AgCu4In (space group F-43m, #216) / SevenNet-0 (machine-learned potential) / lowest optical phonon at the zone centre (negative if imaginary) 64.52 cm⁻¹